Calculated properties

Q: What does r2SCAN give for the (100) surface of Ti4NbGa3 (space group I4/mcm) (10.1 Å film)?
A: The γ_surf is 2.14 J/m².